Calculated properties

Crystal & Space group & System & Functional & Remark & Result & measured \\
\hline
Zr2SnC MAX phase & P63/mmc & (0001) surface & r2SCAN meta-GGA & - & r2SCAN energy change on adsorption of H2O without dissociation -0.83 eV & - \\
BaNb2WO6 & Amm2 & no spin & r2SCAN meta-GGA & - & formation enthalpy -2.74 eV atom⁻¹ & - \\
Hf2Ga2N & P63/mmc & (20-21) surface plane & r2SCAN meta-GGA & - & surface energy γ 1.41 J/m² & - \\
Y2NiIr & Fm-3m & - & r2SCAN meta-GGA & - & bulk modulus K 115 GPa & - \\
ZrZn2Al & P4/mmm & - & DFT (PBEsol) & - & formation enthalpy -0.42 eV atom⁻¹ & - \\
AgMgGe22O46 & P-1 & - & r2SCAN meta-GGA & the magnetic order is undecided & largest site-resolved magnetic moment 0.46 Bohr magnetons; net magnetization 0.02 T; min(E_non-FM) − EFM 0.0 meV per magnetic atom & - \\
Ca4TiN4 & P-1 & neutral V_N defect, N-rich & r2SCAN meta-GGA & - & defect formation energy 3.35 eV & - \\
V5O6 & P3112 & - & r2SCAN meta-GGA & - & theoretical Eg 0.38 eV & - \\
Fe7Pd3 & C2/m & - & r2SCAN meta-GGA & - & crystallographic density Dx 9.08 g cm⁻³; crystal binding energy relative to isolated atoms 4.54 eV atom⁻¹; DOS(EF) 0.671 per eV per atom & - \\
Zr2MoAl3 & Cmcm & - & r2SCAN meta-GGA & - & magnetic moment per atom 0.00 μB/atom & - \\
WSeS & P63mc & - & the study of doping limits (r2SCAN+rVV10, against HSE06's band edges) & - & p-type Fermi level limit above Ev -1.81 eV; E_CBM − E_pin for n-type doping -0.99 eV & - \\
8H-SiC & - & - & r2SCAN, without spin-orbit coupling, over all directions & - & me* 0.40 m_e & SiC (alpha, wurtzite, P63mc): electron mass 0.6 m_e (300 K) \\